- BeNa$_{2}$O$_{2}$ (space group P2$_{1}$/c, #14): r2SCAN elastic constant C$_{46}$ -1.7 GPa
- CuScZrS4 (space group Imma): r2SCAN elastic constant C$_{44}$ 45.0 GPa, elastic constant C$_{55}$ 45.0 GPa, elastic constant C$_{66}$ 29.3 GPa